Computed values

Crystal, Symmetry, System, Method, Remark, Result
PdNi₂InSb, #156, -, HSE06, -, formation energy -0.35 eV per atom
LiCu₂SbS₄, #121, -, HSE06, -, Debye temperature from elastic constants 299.9 K
BaCu₂P₄, #70, constrained to the BaAu₂P₄ lattice, HSEsol, -, calculated band gap 0.64 eV
CuPtF6, R-3, -1% uniaxial strain along [0001], PBEsol, -, net magnetization 0.12 Bohr magnetons per atom
ZnNbF₆, #149, +0.8% (0001) biaxial strain, PET-OMAD-S (machine-learned potential), without LO-TO splitting, highest phonon wavenumber at q = 0 (without LO–TO splitting) 596 cm-1
GaSb₂O₄Br, #123, -, TASK, -, average electron effective mass 0.29 mₑ
Ca₃ZnN₂O, #123, -, revTPSS, -, direction-averaged hole mass m_h (harmonic mean) 0.676 mₑ
Ga₇PSb₆, #119, -, SevenNet-0 (machine-learned potential), -, lowest zone-center optical phonon frequency (negative if imaginary) 29.36 cm-1
ZrMoN, #157, -, PBEsol, -, lowest zone-center optical phonon frequency (negative if imaginary) 140.4 cm-1; phonon-limited basal-plane resistivity at 300 K 40.36 μΩ·cm; 300 K lattice-scattering resistivity along c 28.75 μΩ·cm; e-ph coupling constant 0.340; electron mean free path (EMFP) at 300 K 5.401 nm
La₆N₄SeS, #12, -, r²SCAN, -, "near-Fermi-level density of states (DOS, window half-width ≈ 0.4 eV) 0.250 states/eV per atom; max. Γ phonon freq. (computed cell) 368.3 cm-1; formation energy referenced to the P3̄m1 phases of La₃N₂S and La₃N₂Se 3.523 meV/atom"
Mg₂Bi₂S₄BrCl, #8, -, HSE06, -, V/N 23.6 Å3/atom
InGa₄P₄Sb, #160, -, PET-MAD-S 1.6 (machine-learned potential), -, compression modulus 68 GPa
Ta₂CrMn₂Fe, #12, -, r²SCAN, doubtful, V/N 13.7 Å3/atom
ZrFe₄Au, #216, -, HSE06, without LO-TO splitting, highest phonon wavenumber at q = 0 (without LO–TO splitting) 348 cm-1
In₃AlSb₃As, #25, -, HSE06, -, mean nearest-neighbour (NN) distance of antimony for a coordination number of 4 2.787 Å
Sc₃VP₄, #156, -, HSE06, -, calculated band gap 0.00 eV
Hg₂Zn₃S₄Se, #160, constrained to the Cd₂Zn₃S₄Se lattice, PBEsol, -, calculated band gap 0.33 eV
zincblende BeS, #216, uniaxial strain ∥ [110]: +2%, r2SCAN+D3(BJ), -, calculated minimum direct band gap 6.048 eV
Pt₂Pd₂Cd, #71, -, PBEsol, doubtful: it relaxed to a cell whose proportions differ from the given one's by over 8%, "near-Fermi-level density of states (DOS, window half-width ≈ 0.4 eV) 1.061 states/eV per atom; max. Γ phonon freq. (computed cell) 211.5 cm-1"
Cs₃TaTe₂Po₂, #42, -, r²SCAN, -, calculated band gap 1.75 eV
K3PS4, I-43m, -, PBEsol, without LO-TO splitting, highest phonon wavenumber at q = 0 (without LO–TO splitting) 508 cm-1
Hg5S4Se, R3m, -, PBEsol, without LO-TO splitting, highest phonon wavenumber at q = 0 (without LO–TO splitting) 279 cm-1
K₂YBiS₄, #10, uniaxial strain ∥ [100]: +1.5%, PET-OMAD-S (machine-learned potential), -, V/N 26.0 Å3/atom
SrZnSn, #194, -, r2SCAN+SOC, -, "near-Fermi-level density of states (DOS, window half-width ≈ 0.2 eV) 0.208 states/eV per atom"